Computed values

At the r²SCAN+rVV10 level, ScSeS (P-1) shows a formation energy of -1.7 eV per atom.

At the HSE06 level, delafossite CuInO<sub>2</sub> (R-3m) shows a magnetic moment of 0.0 μB per atom.

At the r²SCAN+rVV10 level, the (201) facet of strontium zirconium nitride (SrZrN<sub>2</sub>) (P4/nmm) shows a surface energy of 1.3 J/m².

At the r²SCAN+U level, potassium nickel oxide (K<sub>4</sub>Ni<sub>3</sub>O<sub>6</sub>) (P1) shows a density of 3.37 g/cm³ and an energy above competing phases of 1 meV/atom.